LuNi$_2$ Laves phase (Fd$\bar{3}$m), neutral lutetium-site vacancy, Lu-rich by r²SCAN -> defect formation energy 1.1 eV
thiospinel CoRh2S4 (Fd-3m), (311) surface, ending in Rh over 3 S by r²SCAN -> WF 5.0 eV
α″-Fe$_8$N (001) surface, Fe-terminated, with 2 Fe beneath and, on the other side, Fe$_4$N-terminated, with Fe beneath by r²SCAN -> avg. surface energy γ$_s$ 2.40 J m⁻², isotropic part of the mean tensile surface stress 2.6 N/m
ordered Hf$_{0.875}$Zr$_{0.125}$O$_2$ (P$\bar{1}$), zirconium-site vacancy by r²SCAN with HSE06 band edges (remark: further charges may be stable) -> number of unpaired electrons in the +1 charge state 1, number of unpaired electrons in the 0 charge state 0.00, number of unpaired electrons in the -3 charge state 1, number of unpaired electrons in the -4 charge state 0.00